Computed values

r²SCAN predicts that Ho3Os (Pnma) has a cell volume per atom of 25.8 Å³/atom. r²SCAN gives Ag2AlSbS4 (P1) a cell volume per atom of 22.9 Å³/atom. r²SCAN gives Y5Ir4In (P4/mmm) a cell volume per atom of 21.4 Å³/atom. r²SCAN gives Ca2Pd4GeAs3 (P-4m2) a cell volume per atom of 18.9 Å³/atom. r²SCAN predicts that Ca3Rh2Si2 (Pbcm) has a cell volume per atom of 20.9 Å³/atom. r²SCAN predicts that RbCuMnSe2S (P21/m) has a cell volume per atom of 23.5 Å³/atom. r²SCAN predicts that CaRuBN (P4/nmm) has a cell volume per atom of 13.0 Å³/atom. r²SCAN predicts that HfTiMoCo (F-43m) has a cell volume per atom of 15.5 Å³/atom. r²SCAN gives CsRh5Se8 (C2/m) a cell volume per atom of 21.9 Å³/atom. r²SCAN gives ordered Ba2.5Ca0.5Ag2 (C2/m) a cell volume per atom of 42.0 Å³/atom. r²SCAN gives Ni3Se8 (R-3) a cell volume per atom of 19.4 Å³/atom. r²SCAN gives CsSnSbF6 (P3) a cell volume per atom of 20.6 Å³/atom. r²SCAN predicts that La2NiCuZn4 (Amm2) has a cell volume per atom of 18.7 Å³/atom. r2SCAN+rVV10 predicts that Na4PbSi2Te6 (C2) has a cell volume per atom of 30.6 Å³/atom. r²SCAN gives LaPtGaAl2 (I4mm) a cell volume per atom of 20.1 Å³/atom. r2SCAN+rVV10 predicts that Rb2ScU2S6 (C2/m) has a cell volume per atom of 28.9 Å³/atom. r²SCAN gives Zr2RhAu (P4/mmm) a cell volume per atom of 18.7 Å³/atom. r2SCAN+rVV10 predicts that Sr2GaAlTe5 (Cmc21) has a cell volume per atom of 31.6 Å³/atom. r²SCAN gives YIr2Al5 (Immm) a cell volume per atom of 17.7 Å³/atom. r²SCAN gives LiGd4CuO8 (Cmmm) a cell volume per atom of 12.7 Å³/atom. r²SCAN gives BaScPd2 (P4/mmm) a cell volume per atom of 22.6 Å³/atom. r²SCAN gives LaNiPtAl5 (Imm2) a cell volume per atom of 17.9 Å³/atom. r2SCAN+rVV10 gives C14H14ClNO6 (P-1) a cell volume per atom of 9.2 Å³/atom. r²SCAN gives MgCo4B4 (Cmme) a cell volume per atom of 9.5 Å³/atom.